1. monoclinic Pt3Zn3Sn2 (Pm): DFT-PBE minimum first-shell coordination distance d_min of Sn 2.625 Å, longest Sn bond length in the first coordination shell 3.054 Å
2. BaSnP2O8 (C2/m): DFT-PBEsol minimum first-shell coordination distance d_min of Sn 2.011 Å, longest Sn bond length in the first coordination shell 2.060 Å
3. Sn2GeSi3N8 (Pm): DFT-PBEsol minimum first-shell coordination distance d_min of Sn 1.963 Å, longest Sn bond length in the first coordination shell 2.060 Å
4. monoclinic ordered SnS0.25Se0.75 (Pm): rev-vdW-DF2 minimum first-shell coordination distance d_min of Sn 2.638 Å, longest Sn bond length in the first coordination shell 2.820 Å
5. monoclinic SnGe2Si3N8 (C2): DFT-PBEsol minimum first-shell coordination distance d_min of Sn 1.981 Å, longest Sn bond length in the first coordination shell 1.988 Å
6. monoclinic Zn2HfSnO6 (P21/c): DFT-PBEsol minimum first-shell coordination distance d_min of Sn 2.040 Å, longest Sn bond length in the first coordination shell 2.121 Å
7. Sn3Si5 (Cm): DFT (LDA) minimum first-shell coordination distance d_min of Sn 2.529 Å, longest Sn bond length in the first coordination shell 2.717 Å
8. Ag3Zn3Sn2 (Pm): DFT-r2SCAN (remark: doubtful: the cell may not be fully relaxed) minimum first-shell coordination distance d_min of Sn 2.887 Å, longest Sn bond length in the first coordination shell 3.285 Å
9. monoclinic Ag2Cu3NiSn2 (Pm): DFT-PBE minimum first-shell coordination distance d_min of Sn 2.657 Å, longest Sn bond length in the first coordination shell 3.106 Å
10. monoclinic WRe2SnTe8 (Pm): PBE+D3(BJ) minimum first-shell coordination distance d_min of Sn 2.863 Å, longest Sn bond length in the first coordination shell 3.486 Å
11. Cu2SnS3 (Cc): DFT-PBE minimum first-shell coordination distance d_min of Sn 2.439 Å, longest Sn bond length in the first coordination shell 2.549 Å